the reaction BOC(CF3)(CHC(CF3)(O))* → hfac* + B* on Ir(100) (hfac: hexafluoroacetylacetonate) was studied in rev-vdW-DF2, where its boron-oxygen distance in the activated complex (bond being broken) equals 2.02 Å, its TS imaginary mode frequency with a frozen slab (absolute value) equals 272 cm^-1, its Bader charge on the adsorbate in the transition state (net) equals -0.63 e and its E_ZPE(TS) − E_ZPE(IS) equals -0.02 eV.